Calculated properties

According to HSE06 hybrid DFT, cubic perovskite potassium niobium oxide (on the lattice of RbNbO3) has a theoretical band gap of 2.58 eV.
According to HSE06@PBE, MgCdZn<sub>2</sub>O<sub>4</sub> (space group Pmm2, No. 25) (-2% biaxial strain in the (100) plane) has a theoretical band gap of 2.48 eV.
According to GW (G0W0 from PBE), GaInBN<sub>3</sub> (space group P3m1, No. 156) has a theoretical band gap of 1.53 eV.
According to HSE06@PBE, Cs<sub>2</sub>TaNbO<sub>6</sub> (space group Pmm2, No. 25) has a theoretical band gap of 3.80 eV.
Measurements on KTa0.5Nb0.5O3 (alloy) at ambient pressure find a band gap of 3.6 eV. According to mBJ, K2TaNbO6 (space group Fm-3m) (at 2.5 GPa) has a theoretical band gap of 2.92 eV.
According to rev-vdW-DF2, SnGeC2 (space group Cm) (+1% biaxial strain in the (001) plane) has a theoretical band gap of 1.98 eV.
At the rSCAN level, zinc-blende tin carbide shows a theoretical band gap of 0.98 eV.
Measurements on Mg2Ge (Fm-3m) find a band gap of 0.57 eV (CaF2 type, indirect, optical). According to r2SCAN meta-GGA, antifluorite magnesium germanide has a theoretical band gap of 0.43 eV.
At the HSE06 hybrid DFT level, YLuO<sub>3</sub> (space group P3m1, No. 156) (on the lattice of LaLuO3) shows a theoretical band gap of 5.39 eV.
At the TPSS level, a 2D form of GeSb<sub>2</sub>Se<sub>2</sub>Te<sub>2</sub> (+1.5% biaxial strain in its plane) shows a theoretical band gap of 0.40 eV.
At the HSE06 hybrid DFT level, Al2AsSb (space group P3m1) shows a theoretical band gap of 0.97 eV.
At the DFT-LDA level, Co2 Ga10 Hf1 Sr1 (space group Pmmm, No. 47) shows a theoretical band gap of 0.00 eV.